compound  system  functional  remark  Hf 4f binding energy shift relative to the average inside the defect-free amorphous HfO$_{2}$ [eV]
a-HfO$_{2}$ on a-SiO$_{2}$  Hf atom (bonded to 6 O at 2.03 to 2.22 Å; 4.9 Å from the defect's centre; 3.2 Å into the amorphous HfO2 from the interface) at interstitial O (charge 0; 0.7 Å into the amorphous SiO2 from the interface) in a stack  r²SCAN ΔSCF on HSE06 geometries  atoms' shifts narrowly missed their lab check; one small model of the interface; includes a wider rearrangement of the stack; atoms move off their sites; the frozen core made Hf's shifts 21% too large in test molecules  0.65